Simulation summary

* VCrO3 [R3c]: r2SCAN+rVV10 DOS within ~0.4 eV of EF 0.263 states/eV per atom, spin polarization P close to the Fermi level -100 %, max. atomic spin moment ms 2.308 μB